DFT results

HSE06 defect energies in mass action predicts that a crystal of WSe₂ grown at anion share 0.66 and a temperature of 1100 °C, with niobium doping of 10^20.6 per cm³ has a log10 of the holes per cm³ of 20.60, a log10 of the solubility per cm³ of 21.03 and a supersaturation of -0.291 eV.